First-principles data

Task: estimate the r²SCAN result for CaAg4In2Ga [R-3m].
Answer: imaginary part of the dielectric constant due to interband transitions at 0.5 eV 78, imaginary part of the dielectric constant due to interband transitions at 0.75 eV 44, imaginary part of the dielectric constant due to interband transitions at 1 eV 34, imaginary part of the dielectric constant due to interband transitions at 1.25 eV 34, imaginary part of the dielectric constant due to interband transitions at 1.5 eV 32 and imaginary part of the dielectric constant due to interband transitions at 2 eV 18

Task: estimate the r²SCAN result for CaLa2SiN [P4/mmm].
Answer: bare intraband plasma frequency ħω_p 3.38 eV, minimum unscreened plasma energy over polarizations 3.29 eV, lowest bulk plasmon energy 11.74 eV, total solar absorptance of an opaque surface 59 %, fraction of daylight transmitted by a 10-nm-thick film 36 % and hyperbolic bandwidth 0.00 eV

Task: estimate the r2SCAN+rVV10 shifted to the HSE06 gap result for C24H16Cl4I2N4O4Ru2 [P-1].
Answer: refractive index extrapolated to infinite wavelength 1.95, high-frequency dielectric constant ε_∞ 3.81, real part of the complex refractive index at 589 nm 2.05, long-wavelength birefringence 0.399, birefringence value (Δn) at λ = 589 nm 0.490 and ν_d 12

Task: estimate the r2SCAN+rVV10 result for K2Ag2Te3 [Cmcm].
Answer: spectral position of the reflectivity minimum 720 nm and reflectance at the dip 22 %

Task: estimate the r²SCAN result for CaNi4Ge2 [P4_2/mnm].
Answer: calculated energy band gap 0.00 eV

Task: estimate the r2SCAN+rVV10 result for C15H18ClNO4S [P2_1].
Answer: energy separation between the two highest valence bands 0.00 eV

Q: What does r2SCAN shifted to the HSE06 gap give for SrCuVO4(OH) [P2_12_12_1]?
A: The direct-transition absorption onset at α = 1 × 10⁴ cm⁻¹ is 4.20 eV, the calculated onset energy in excess of the band gap E_g is 0.22 eV, the direct-transition absorption onset at α = 10 × 10⁴ cm⁻¹ is 4.38 eV, the α_direct at λ = 589 nm is 0.00 per μm and the limiting efficiency of a 0.5-micrometre-thick solar cell based on the direct absorption spectrum is 0.0 %.

Q: What does r2SCAN+U give for Pb2NiPuO8 [Cmmm]?
A: The formation energy relative to the convex hull is 111 meV per atom and the density is 8.68 g/cc.

Task: estimate the r2SCAN+rVV10 shifted to the HSE06 gap result for Cs2KGdI6 [Fm-3m].
Answer: refractive index extrapolated to infinite wavelength 1.78, high-frequency dielectric constant ε_∞ 3.16, real part of the complex refractive index at 589 nm 1.82, ν_d 26, direct-transition absorption onset at α = 1 × 10⁴ cm⁻¹ 4.18 eV and calculated onset energy in excess of the band gap E_g 0.07 eV

Task: estimate the r²SCAN result for ZrAu2Zn [Pmmn].
Answer: imaginary part of the dielectric constant due to interband transitions at 3 eV 13 and imaginary part of the dielectric constant due to interband transitions at 5 eV 10

Task: estimate the r²SCAN result for ZrRhPdAl [F-43m].
Answer: n(Al 3p) per atom summed over filled states 2.3 and occupied Al 3p band center relative to the Fermi level -3.40 eV

Q: What does r2SCAN+rVV10 give for Rb2(N3)I [P4/mbm]?
A: The mean Bader charge on rubidium atoms is 0.84 e, the mean Bader charge on nitrogen atoms is -0.29 e and the mean Bader charge on iodine atoms is -0.80 e.

Task: estimate the r²SCAN result for Sr2Pd4Zn3Sn [P-4m2].
Answer: N_4d(E_F) of Sr in states/(eV·Sr atom) 0.43, N_4d(E_F) of Pd in states/(eV·Pd atom) 0.17, N_3d(E_F) of Zn in states/(eV·Zn atom) 0.007, N_5s(E_F) of Sn in states/(eV·Sn atom) 0.051 and N_5p(E_F) of Sn in states/(eV·Sn atom) 0.89

Task: estimate the r2SCAN+U result for AmV2(P2O7)2 [P-1].
Answer: absolute value of the spin moment μ_S at the Am site (SOC included) 5.79 μB and total spin magnetization with SOC 10.85 μB per formula unit

Q: What does r2SCAN+U give for Y2MgMnO6 [C2/m]?
A: The mean Bader charge on yttrium atoms is 2.24 e, the mean Bader charge on magnesium atoms is 1.75 e, the mean Bader charge on manganese atoms is 2.01 e and the mean Bader charge on oxygen atoms is -1.37 e.

Task: estimate the r²SCAN result for YCuW2O8 [P2/c].
Answer: bulk modulus of elasticity 88.3 GPa